ordered Mg0.25Cd0.75Se (C2/m), +3% uniaxial strain along [100], other dimensions held by CHGNet 0.3.0 (machine-learned potential) → energy relative to the unstrained cell 5.517 meV/atom, uniaxial stress, positive in tension 2.483 GPa
cupric oxide (Cmce), +1% uniaxial strain along [100], other dimensions held by MACE-MPA-0 (machine-learned potential) (remark: doubtful: it relaxed to a cell whose proportions differ from the given one's by over 8%) → energy relative to the unstrained cell 1.297 meV/atom, uniaxial stress, positive in tension 3.677 GPa